{"compound": "monoclinic ZrO2", "space_group": "#14", "system": "interstitial O, q = +2, point group C1", "method": "r²SCAN", "⟨d(O–O)⟩ over 2 O neighbors of the defect O [Å]": 1.474, "net spin magnetic moment [μ_B]": 0}